Task: estimate the LDA result for RbKS5 (Cm) (at 4.5 GPa).
Answer: volume 21.7 A^3/atom